{"formula": "BSe", "case": "sheet", "xc": "MS-B86bl", "ionization energy [eV]": 5.66}
{"formula": "MoWAg2CuAl3", "sg": "P4mm", "case": "1 + 1 superlattice", "xc": "r²SCAN+rVV10", "remark": "doubtful: the average over energy may be far from the value at the Fermi level itself, and can even change the other way", "density of states within about 0.4 eV of the Fermi level [states/eV per atom]": 0.557}
{"formula": "ZrTiSe2S2", "sg": "Pm, monoclinic", "case": "(1,1) superlattice", "xc": "r²SCAN+D3(BJ)", "mean distance from Se to its 3 nearest neighbours [Å]": 2.627, "mean distance from S to its 3 nearest neighbours [Å]": 2.487}
{"formula": "CrRu2Ga2", "sg": "I4/mmm, tetragonal", "xc": "MACE-MPA-0 (machine-learned potential)", "shear modulus (Hill average) [GPa]": 80.74, "Young's modulus (Hill average) [GPa]": 211.6, "elastic constant C11 [GPa]": 257.5, "elastic constant C12 [GPa]": 172.8, "elastic constant C13 [GPa]": 136.8, "elastic constant C33 [GPa]": 266.2}